First-principles data

According to CCSD(T)//ωB97X-D3(BJ), the gas-phase dissociative ionization e⁻ + Se(OH)(OEt) → Se(OEt) + OH⁺ + 2 e⁻ (remark: not checked against measurements) has a thermochemical threshold energy at 0 K of 15.83 eV.
At the r2SCAN-D4//ωB97X-D3(BJ) level, the dissociation of an isolated TaClBr2 molecule into TaBr2 and Cl⁻ upon capture of a free electron (remark: not checked against measurements; a ground state's spin is unsure) shows a thermochemical threshold energy at 0 K of 1.25 eV.
According to ωB97M-V//ωB97X-D3(BJ), the gas-phase dissociative ionization e⁻ + PtMe3(OH) → PtMe3⁺ + OH + 2 e⁻ (remark: not checked against measurements) has a thermochemical threshold energy at 0 K of 9.64 eV.
According to CCSD(T)//ωB97X-D3(BJ), the gas-phase dissociative ionization e⁻ + AlHFCl → AlFCl + H⁺ + 2 e⁻ (remark: not checked against measurements) has a thermochemical threshold energy at 0 K of 17.23 eV.
At the PBE0-D3(BJ)//ωB97X-D3(BJ) level, the gas-phase dissociative ionization e⁻ + AuMe2(PMe3) → AuMe2 + PMe3⁺ + 2 e⁻ (remark: not checked against measurements) shows a thermochemical threshold energy at 0 K of 8.76 eV.
According to B2GP-PLYP-D3(BJ)//ωB97X-D3(BJ), the gas-phase dissociative ionization e⁻ + dmbd → CH3C(CH2)C(CH)CH3 + H⁺ + 2 e⁻ (parent molecule: 2,3-dimethyl-1,3-butadiene) (remark: this method's mean absolute error is over its lab check's limit) has a thermochemical threshold energy at 0 K of 18.30 eV.
At the B2GP-PLYP-D3(BJ)//ωB97X-D3(BJ) level, the gas-phase dissociative electron attachment e⁻ + GeCl4(NHMe2) → GeCl3(NHMe2) + Cl⁻ (remark: not checked against measurements) shows a thermochemical threshold energy at 0 K of -0.26 eV.
According to ωB97M-V//ωB97X-D3(BJ), gas-phase negative ion formation via e⁻ + MoCl4I → MoCl4⁻ + I (remark: not checked against measurements; unsure, as CCSD(T) disagrees) has a thermochemical threshold energy at 0 K of -2.58 eV.